Within DFT (r2SCAN), a (001)-oriented orthorhombic PdLaO3 surface (#62) is found to have a surface energy of 0.90 J/m².

ThCo2B2 (I4/mmm) was studied in DFT (r2SCAN), where its density equals 9.80 g/cm³, its energy above competing phases equals -57 meV/atom, its cohesive energy equals 6.03 eV/atom and its states at Fermi level equals 0.33 per eV per atom.

orthorhombic Ni6Fe5Ge (#71) was studied in DFT (r2SCAN), where its formation energy equals -0.12 eV per atom.

monoclinic BiAsTe3 (#11) was studied in HSE06 with spin-orbit coupling, where its excess of the least direct gap over the band gap by HSE06 with spin-orbit coupling equals 0.14 eV and its narrowing of HSE06's band gap by spin-orbit coupling equals 0.48 eV.